| formula | case | method | remark | result |
|---|---|---|---|---|
| dissociation of adsorbed Hf(NH3)I into adsorbed Hf(NH2)I and H on the Hf/N-terminated HfN(100) surface | - | RPBE//rev-vdW-DF2 | the barrier may be too low, as DFT didn't follow the whole path | activation barrier relative to the adsorbed reactant 0.48 eV |
| cleavage of CHCNH* into CHCN* and H* on Al/Cu-terminated η2-CuAl(001) (setting with b shortest and a longest) | - | optB88-vdW//rev-vdW-DF2 | the same calculation in rev-vdW-DF2 missed its lab check | activation barrier relative to the adsorbed reactant 0.75 eV |
| the reaction Ru(dmbd)(CO)3* → Ru(CO)3* + dmbd* on Al-terminated RuAl(100) precovered with 1.9 CH3CH(CH2)CH3 per nm² | 1.61 nm² cell, dmbd: 2,3-dimethylbutadiene | rev-vdW-DF2 | this method missed its lab check on clean surfaces' barriers; DFT didn't follow the whole path | activation barrier relative to the adsorbed reactant 0.43 eV |
| the reaction Rh(CH2CHCHCH2)(Cp)* → Rh(cyclo[CCHCHCHCH])(CH2CHCHCH2)* + H* on Rh(211) precovered with 7.9 O per nm² | 1.78 nm² cell | RPBE//rev-vdW-DF2 | the surface itself rearranges; the layer rearranges into a higher form than its reference, and a lower one may exist; the reactant is unbound in this method, so this means little | activation barrier relative to the adsorbed reactant 0.97 eV |
| surface reaction AlH2Cl* → AlHCl* + H* over θ-CuAl2(101) (Al/Cu termination) | - | rev-vdW-DF2 | this method missed its lab check | activation barrier relative to the adsorbed reactant 0.16 eV; energy of the activated complex relative to the reactant in the gas phase -1.35 eV |
| HCOOH* → HCO* + OH* on the Mo(110) surface with 2.3 (Cp) nm⁻² preadsorbed | surface cell area 1.75 nm² | rev-vdW-DF2 | this method missed its lab check on clean surfaces' barriers | activation barrier relative to the adsorbed reactant 0.18 eV; transition-state energy relative to the separately adsorbed products 1.47 eV |
| SiCl2* dissociation to SiCl* + Cl* on the Ni/Si termination of NiSi(111), Cl-precovered at 3.5 nm⁻² | surface cell area 1.16 nm² | r²SCAN+rVV10//rev-vdW-DF2 | the same calculation in rev-vdW-DF2 missed its lab check on clean surfaces' barriers; the saddle has no imaginary mode on a rigid slab; the surface itself rearranges | activation barrier relative to the adsorbed reactant 0.17 eV; ΔE_a,app (covered − clean), with gas-phase reference states 0.37 eV |
| splitting of surface-bound CH3Cl into surface-bound CH3 and one chlorine adatom on the molybdenum/silicon-terminated (110) face of tetragonal MoSi2 | - | rev-vdW-DF2 | this method missed its lab check | activation barrier relative to the adsorbed reactant 0.79 eV; energy of the activated complex relative to the reactant in the gas phase 0.05 eV |
| Ir(acac)(CO)2* → Ir(CO)2* + acac* step on Ir(111) with 5.6 NH per 100 Å² preadsorbed | 1.61 nm² cell, acac: acetylacetonate | optB88-vdW//rev-vdW-DF2 | the same calculation in rev-vdW-DF2 missed its lab check on clean surfaces' barriers; the layer has a lower arrangement that the search missed; the barrier may be far too high, as the path may not begin at the reactant's lowest pose; the layer rearranges into a higher form than its reference, and a lower one may exist; the search may have missed a lower arrangement of the layer; DFT didn't follow the whole path | activation barrier relative to the adsorbed reactant 1.96 eV; energy of the activated complex relative to the reactant in the gas phase -0.50 eV; ΔE_a,app (covered − clean), with gas-phase reference states 1.29 eV |
| the reaction CH2N(CH2)CH2* → CH2N(CH)CH2* + H* on Pt(111) | - | optB88-vdW//rev-vdW-DF2 | the same calculation in rev-vdW-DF2 missed its lab check | activation barrier relative to the adsorbed reactant 1.70 eV |
| dissociation of adsorbed AlF3 into adsorbed AlF2 and F on the C-covered, Al-terminated Al3Ta(110) surface (8.6 C nm⁻²) | surface cell area 1.4 nm² | RPBE//rev-vdW-DF2 | the surface itself rearranges; the layer rearranges into a lower form than its reference; the layer has a lower arrangement that the search missed; counts from the reactant's rearranged layer; the top may be too high, as its layer is in a higher form than the reactant's; may include a further rebuilding of the surface | activation barrier relative to the adsorbed reactant 0.64 eV |
| bond scission in Ta(CH3)3Cl2* yielding Ta(CH2)(CH3)2Cl2* + H* on Si-terminated TaSi2(10-12) after adsorption of an additional 11.8 Si atoms nm⁻² | surface cell area 1.53 nm² | RPBE//rev-vdW-DF2 | the surface itself rearranges; only an estimate, as no saddle converged; the reactant is unbound in this method, so this means little | activation barrier relative to the adsorbed reactant 1.69 eV |
| Ta(CH3)Cl2* → TaCl2* + CH3* on TaN(10-11) (ε phase, N-term.) | - | r²SCAN+rVV10//rev-vdW-DF2 | the same calculation in rev-vdW-DF2 missed its lab check | activation barrier relative to the adsorbed reactant 0.81 eV |
| the reaction SiI4* → SiI3* + I* on Si-terminated ZrSi2(021) (axes c < a < b) | - | optB88-vdW//rev-vdW-DF2 | the same calculation in rev-vdW-DF2 missed its lab check; it probably has a faster way to split | activation barrier relative to the adsorbed reactant 0.15 eV; energy of the activated complex relative to the reactant in the gas phase -1.50 eV |
| reaction Ti(N(CH3)2)2Cl2* → Ti(N(CH3)2)2Cl* + Cl* on Si-terminated C54-TiSi2(111) precovered with 5.1 I per nm² | surface cell area 1.36 nm² | r²SCAN+rVV10//rev-vdW-DF2 | the same calculation in rev-vdW-DF2 missed its lab check on clean surfaces' barriers; the barrier may be too high, as the path starts above the reactants' lowest state; the layer rearranges into a higher form than its reference, and a lower one may exist | activation barrier relative to the adsorbed reactant 0.39 eV |
| the reaction SiF2N(CH3)2* → N(CH3)2* + SiF2* on Si-terminated Mo5Si3(110) | - | optB88-vdW//rev-vdW-DF2 | the same calculation in rev-vdW-DF2 missed its lab check | activation barrier relative to the adsorbed reactant 0.80 eV |